Calculated properties

We ran r2SCAN+rVV10 on the reaction O-H* + Ru(EtCp)2 → O-Ru(EtCp)* + EtCpH (Ru(EtCp)2 = bis(ethylcyclopentadienyl)ruthenium) at a full inhibitor layer of CF3COOH (bound by CF3COOH + OH* → C2O2F3* + H2O; 3.4 per nm²), less one molecule per cell, on a-SiO<sub>2</sub> slab with 4.1 surface OH per nm² (surface cell area 1.45 nm²) (remark: not checked against measurements; one patch of a glass that a learned potential made; the separated products may be too high; the slab has a lower form) and found that its reaction energy from the separated reactants to the separated products is 2.09 eV.
When the reaction Ru(tmm)(CO)3 → Ru(tmm)(CO)2* + CO* (Ru(tmm)(CO)3 = tricarbonyl(trimethylenemethane)ruthenium) at a full inhibitor layer of 1-hexyne (bound by BuCCH → C6H9* + ½ H2; 6.1 per nm²), less one molecule per cell, on clean copper (111) surface (surface cell area 1.48 nm²) is calculated with r2SCAN+rVV10 (remark: not checked against measurements; the inhibitors move aside, over an unknown barrier), the energy of the adsorbed products relative to the separated reactants is 0.05 eV.